First-principles data

| formula | symmetry | case | functional | result |
|---|---|---|---|---|
| TaTlS₃ | No. 62 | - | r2SCAN+rVV10 | net magnetization 0.00 μB per atom |
| La₄Si₂Bi | No. 122 | - | DFT (r2SCAN) | net magnetization 0.00 μB per atom |
| TaFe₂Si | No. 225 | - | DFT (PBE) | shear modulus 95 GPa; elastic modulus 251 GPa |
| OsCrO₄ | No. 18 | - | a test of r2SCAN+U's magnetic order (no splitting calculated) | average altermagnetic spin splitting (HSE06) 0.000 eV |
| RbCs₃O₂ | No. 164 | - | r2SCAN+rVV10 | shear modulus 5 GPa; elastic modulus 12 GPa |
| KLa2NiO5 | P21/c | double counting: following, kelvin: 600 | PBEsol+DMFT at 600 K | magnetic-ion contribution to the states at the poorer edge of that gap 31 % |
| Hf2S | P63/mmc | compare: mixture | DFT (LDA) | V_0 (LDA) 18.39 Å^3/atom; energy of formation ΔE_f (DFT-LDA) -1.142 eV/atom |
| BeCN₂ | No. 122 | - | DFT (r2SCAN) | theoretical density 2.16 g cm⁻³; E_hull (compound itself excluded from the hull) 61 meV atom⁻¹; cohesive energy 5.78 eV/atom |